Simulation summary

| compound | system | theory | remark | ground-state spin multiplicity |
|---|---|---|---|---|
| gaseous WO(NMe2)⁻ | anion of: (dimethylamido)oxotungsten | ωB97M-V//ωB97X-D3(BJ) | a ground state's spin is unsure | 3 |